We ran DD-r2SCAN on a Zr–vacancy defect pair (ZrSi–VSi) in quartz (silica) in P3_221, No. 154 (net magnetization 1 μB (q = +1), 0 μB (q = 0)) (remark: from an extrapolated curve; such barriers missed their lab check, and real ones can be far lower) and found that its classical capture barrier from the configuration-coordinate curves (hole capture at charge 0) is 0.15 eV.

When the reaction Ru(CH2CHCHCH2)(PhEt)* → Ru(CH2CHCHCH)(PhEt)* + H* on Ru(10-15) precovered with 11.8 H per nm² (1.69 nm² cell, PhEt: ethylbenzene) is calculated with optB88-vdW//rev-vdW-DF2 (remark: the same calculation in rev-vdW-DF2 missed its lab check on clean surfaces' barriers; the barrier may be too low, as DFT didn't follow the whole path; it binds differently on the clean surface), the energy of the transition state less that on the clean surface, both relative to the gas is 1.52 eV.